Calculations on Hg2Zn3SeS3Te [Pm] with r²SCAN yield a mixing energy relative to Hg2Zn3Se4Te and Hg2Zn3S4Te in the R3m structure of -2.036 meV per atom. Calculations on Hg2Zn3Se2S2Te [No. 6] with WC (remark: doubtful: it includes the strain energy of another functional's geometry) yield a mixing energy relative to Hg2Zn3Se4Te and Hg2Zn3S4Te in the R3m structure of 3.468 meV per atom.